DFT results

* CoPd2Ni9 (P4/mmm): r2SCAN mean density of states in a window of roughly ±0.4 eV centred on EF 1.123 states/eV per atom, spin polarization P close to the Fermi level -75.35 %, largest single-site spin moment (m_max) 2.036 μB